Crystal & Space group & Theory & Density ρ [g/cm3] & Average distance from each atom to its closest neighbor [angstrom] & Lattice parameter a [angstrom] & min. NN distance for Ge [angstrom] & experiment \\
\hline
GeO2 & Fm-3m & hybrid DFT (HSE06) & 6.587 & 2.046 & 4.725 & 2.046 & GeO2 (tetragonal, P42/mnm): density 6.239 g/cm³ (298 K) \\